{"formula": "ScNi2B2C", "sg": "I4/mmm", "case": "(100) surface, 5.0 Å film", "xc": "HSE06 hybrid DFT", "remark": "doubtful: it includes the strain energy of another functional's geometry", "surface energy per unit area [J/m2]": 2.48}
{"formula": "PtScGe", "sg": "No. 62", "case": "(001) surface, 7.4 Å film", "xc": "DFT (PBEsol)", "surface energy per unit area [J/m2]": 1.79}
{"formula": "ZnPt2Ge2", "sg": "No. 164", "case": "(0001) surface, 10.3 Å film", "xc": "DFT-LDA", "remark": "doubtful: it includes the strain energy of another functional's geometry", "surface energy per unit area [J/m2]": 0.80}
{"formula": "ZnIr3", "sg": "No. 187", "case": "(11-20) surface, 4.1 Å film", "xc": "DFT (PBEsol)", "surface energy per unit area [J/m2]": 2.81}
{"formula": "Mo2WTa3", "sg": "No. 123", "case": "(101) surface, 12.1 Å film", "xc": "SOGGA", "remark": "doubtful: it includes the strain energy of another functional's geometry", "surface energy per unit area [J/m2]": 3.65}
{"formula": "Au2Y", "sg": "No. 139", "case": "(001) surface, 17.9 Å film", "xc": "vdW-DF3-opt2", "surface energy per unit area [J/m2]": 1.41}
{"formula": "RuNbP", "sg": "No. 62", "case": "(001) surface, 3.6 Å film", "xc": "PET-OMat-S (machine-learned potential)", "surface energy per unit area [J/m2]": 2.26}
{"formula": "SnZn2Au8", "sg": "No. 12", "case": "(001) surface, 12.8 Å film", "xc": "PET-OMAD-S (machine-learned potential)", "surface energy per unit area [J/m2]": 1.10}
{"formula": "SnPb2S2Se", "sg": "No. 164", "case": "(10-10) surface, 10.9 Å film", "xc": "SevenNet-l3i5 (machine-learned potential)", "surface energy per unit area [J/m2]": 0.25}
{"formula": "VTaB4", "sg": "No. 191", "case": "(11-20) surface, 4.6 Å film", "xc": "optPBE-vdW", "remark": "doubtful: it includes the strain energy of another functional's geometry", "surface energy per unit area [J/m2]": 2.95}
{"formula": "SnY5S4", "sg": "No. 87", "case": "(110) surface, 12.5 Å film", "xc": "DFT (PBEsol)", "surface energy per unit area [J/m2]": 0.99}
{"formula": "Zn3Ni2PtZr3", "sg": "No. 189", "case": "(10-10) surface, 18.0 Å film", "xc": "DFT-LDA", "remark": "doubtful: it includes the strain energy of another functional's geometry", "surface energy per unit area [J/m2]": 2.31}
{"formula": "AuRu4Sc5", "sg": "No. 123", "case": "(110) surface, 9.1 Å film", "xc": "PET-OMat-S (machine-learned potential)", "surface energy per unit area [J/m2]": 1.62}
{"formula": "AlLa2Mg", "sg": "No. 225", "case": "(110) surface, 13.5 Å film", "xc": "SevenNet-l3i5 (machine-learned potential)", "surface energy per unit area [J/m2]": 0.57}
{"formula": "Ir3Y", "sg": "No. 12", "case": "(100) surface, 4.3 Å film", "xc": "vdW-DF-cx", "remark": "doubtful: it includes the strain energy of another functional's geometry", "surface energy per unit area [J/m2]": 2.73}
{"formula": "Pb3SeTe2", "sg": "No. 59", "case": "(010) surface, 6.4 Å film", "xc": "r2SCAN meta-GGA", "surface energy per unit area [J/m2]": 0.15}